Computed values

Formula  Space group  Case  Functional  Mean electron mass [electron masses]
CdPbSSe  #160  +0.5% biaxial strain in the (11-20) plane  PBEsol  0.21
SnZnS₂  #187  at 0.5 GPa  GLLB-SC  0.73